RPBE run on B2 RuAl [Pm-3m], Rh on Ru's site (remark: not checked against measurements) finished: isotropic elastic dipole (positive for lattice expansion) = -0.2 eV
HSE run on silicon-I, Re_i, in its lowest form at each charge finished: elastic dipole P at charge +1, Fermi level at the valence band maximum, with Pij = P δij (positive for expansion of the host) = 1.1 eV
r²SCAN run on zinc blende Si0.5Ge0.5 [F-43m, #216], Se_Si, an ordered alloy, in its lowest form at each charge (remark: not checked against measurements) finished: elastic dipole P at charge +2, Fermi level at the valence band maximum, with Pij = P δij (positive for expansion of the host) = 5.3 eV
RPBE run on B2 nickel monoaluminide [Pm-3m, #221], Hf_Al (remark: not checked against measurements) finished: isotropic elastic dipole (positive for lattice expansion) = 9.0 eV
r²SCAN run on magnesium oxide [Fm-3m, #225], S_O, in its lowest form at each charge (remark: not checked against measurements) finished: elastic dipole P at charge 0, with Pij = P δij (positive for expansion of the host) = 17.6 eV
RPBE run on CaF2-type nickel disilicide, Ni_Si (remark: not checked against measurements) finished: isotropic elastic dipole (positive for lattice expansion) = -6.1 eV